Q: What does DD-PBE0 on HSE06 geometries give for the Ti-H pair (Ti(Hf)–H(i)) in hafnium dioxide (HfO2) (Pca21) (charge 0, spin 1/2, about C1 symmetry, nucleus: Hf with 7 O at 2.05 to 2.30 Å, 3.37 Å from the atom with the most spin) (remark: the electron may be partly the host's own)?
A: The net spin on the atom (in its Voronoi cell) is 0.002 electrons.

Q: What does r²SCAN give for an O atom (bonded to 2 In and 2 Zn; 2.61 Å from the defect) (the higher in shift of 2 such) at interstitial H (charge -1; as H on metal; nearest metals In at 1.9 Å, In at 2.0 Å, Zn at 2.3 Å, Zn at 2.8 Å and In at 3.2 Å) in amorphous In-Ga-Zn-O (In:Ga:Zn = 3:1:2) (remark: not checked against measurements; a learned potential made the glass; usually not the lowest form at this charge; without the cell's charged background, about 0.2 eV higher per unit of positive charge; with the core hole its sign may differ)?
A: The initial-state O 1s binding-energy shift (relative to its element's mean in the defect-free film) is 0.12 eV and the initial-state O 1s binding-energy shift (relative to the same atom without the defect) is -0.40 eV.

Q: What does r²SCAN+rVV10 with HSE06 band edges give for interstitial Zn in Al4Sb3As (P-43m) (an ordered alloy) (remark: a lower state may be missing)?
A: The zero phonon line (hole capture at charge 0) is 0.77 eV, the relaxation energy (hole capture at charge 0) is 0.05 eV and the emission width at 300 K (hole capture at charge 0) is 0.12 eV.

Q: What does LAK on r²SCAN geometries give for an O vacancy holding one H (charge 0; as H on metal; the missing O was bonded to 4 In; nearest metals In at 2.1 Å, In at 2.1 Å, In at 2.1 Å, In at 2.6 Å and In at 2.9 Å) in amorphous In-Ga-Zn oxide (In:Ga:Zn = 3:2:1) (remark: not checked against measurements; a learned potential made the glass; it may ionize in a larger cell; this form is never the stable one in HSE06)?
A: The standard deviation of the whole ESR pattern from In, Ga and H hyperfine splittings is 338.4 mT, the standard deviation of the whole ESR pattern from In, Ga and H hyperfine splittings (without the nucleus that adds most) is 200.0 mT and the participation ratio of the spin (as a share of a cell of about 170 atoms) is 0.045.

Q: What does transition-state theory on rev-vdW-DF2//r²SCAN+rVV10 give for the etch step (*N)2Si(OH)2 + H2O(g) → (*N)Si(OH)3 + *NH (H2O breaking the Si-N back bond; once the site has reacted with 1 H2O) on amorphous Si3N4 slab bearing 4.3 NH2 and 4.3 NH per square nanometer of surface (at the Si that starts bonded to O at 1.65, O at 1.66, N at 1.74 and N at 1.74 Å, whose 1.74 Å bond breaks, 1.16 nm² cell) (remark: r2SCAN+rVV10 missed its lab check on barriers; its edge-sharing tetrahedra may be unusually reactive; one patch of a glass that a learned potential made; one site of one small amorphous model; the surface is metastable, as it has a lower form)?
A: The log10 of the rate of crossing the barrier in s⁻¹ (from the gas at 1 Torr, per free site, 25 °C) is -11.8, the log10 of the rate of crossing the barrier in s⁻¹ (from the gas at 1 Torr, per free site, 250 °C) is -6.0, the log10 of the rate of crossing the barrier in s⁻¹ (from the gas at 1 Torr, per free site, 600 °C) is -2.8, the log10 of the rate constant of crossing the barrier in s⁻¹ (from the adsorbed state, 25 °C) is -11.5, the log10 of the rate constant of crossing the barrier in s⁻¹ (from the adsorbed state, 250 °C) is -1.1 and the log10 of the rate constant of crossing the barrier in s⁻¹ (from the adsorbed state, 600 °C) is 4.5.

Task: estimate the r²SCAN on HSE06 geometries result for the La-Zr pair (La(Al)–Zr(Al)) in corundum (aluminium oxide) (charge +2, spin 1/2, about C1 symmetry, nucleus: Zr with 6 O at 2.00 to 2.10 Å, part of the defect, 5.41 Å from the atom with the most spin) (remark: the isotropic part is numerically unsure by about 3 MHz; the isotropic part lacks core polarization; in a test radical the isotropic part was over 25% off the all-electron value).
Answer: isotropic ⁹¹Zr hyperfine coupling a 0.35 MHz

Q: What does HSE give for the As-Be pair (As(Si)–Be(Si)) in 4H-carborundum (4H polytype, charge 0, spin 1/2, on the hexagonal site of Si and the quasi-cubic site of Si, about C1 symmetry, nucleus: Be with 3 C at 1.81 to 1.84 Å, part of the defect, 2.26 Å from the atom with the most spin)?
A: The principal ⁹Be hyperfine value (smallest in size) is -0.12 MHz, the principal ⁹Be hyperfine value (middle in size) is 4.50 MHz and the principal ⁹Be hyperfine value (largest in size) is 4.65 MHz.

Task: estimate the HSE06 on r²SCAN geometries result for an O atom (neighbours Ga at 1.88 Å (which has 4 O), Ga at 1.94 Å (3 O), Ga at 1.94 Å (5 O), Zn at 2.47 Å (5 O); 2.66 Å from the defect) at interstitial H (charge -1; as H on metal; nearest metals Ga at 1.5 Å, Zn at 2.1 Å, Ga at 2.5 Å, Ga at 2.8 Å and Ga at 2.9 Å) in amorphous Ga-Zn oxide (Ga:Zn = 5:1) (remark: such values missed their lab check; a learned potential made the glass; usually not the lowest form at this charge).
Answer: quadrupole coupling C_Q of ¹⁷O 3.97 MHz and field-gradient asymmetry η 0.29